Computed values

fcc Cu Σ9 (221)[1-10] symmetrical tilt grain boundary with H impurity, one solute per 0.77 nm² of boundary area by r²SCAN (remark: this method missed its lab check) → segregation energy from an interstitial site in bulk Cu (negative if bound) (most stable site) -0.20 eV